DFT results

CsDyCdSe3 [Cmcm] by vdW-DF3-opt2 (remark: 4f levels left out) -> calculated minimum direct energy gap 1.99 eV; vs expt.: band gap 2.51 eV (single crystal, (001) face)